SrEuNiO2Br2 [I4mm, no. 107] / r²SCAN+U / average on-site plus induced spin moment μs per Eu: 6.98 μ_B / average on-site plus induced spin moment μs per Ni: 1.9 μ_B
Fe3(BO3)F3 [P6_3/m, no. 176] / r²SCAN+U / average on-site plus induced spin moment μs per Fe: 4 μ_B
intermetallic ScHfCu4 [P4/mmm, no. 123] / r2SCAN / average on-site plus induced spin moment μs per Hf: 0.25 μ_B
YVS3 (yttrium vanadium sulfide) [Pnma, no. 62] / r2SCAN / average on-site plus induced spin moment μs per V: 2 μ_B
Ag3OsBr2F6 [C2/m, no. 12] / r2SCAN / average on-site plus induced spin moment μs per Os: 3 μ_B
double perovskite NaGdMgWO6 / r2SCAN / average on-site plus induced spin moment μs per Gd: 7 μ_B
Li5OsO6 [C2/m] / r2SCAN / average on-site plus induced spin moment μs per Os: 1 μ_B
Gd2Ge2O7 [C2/m, no. 12] / r2SCAN / average on-site plus induced spin moment μs per Gd: 7 μ_B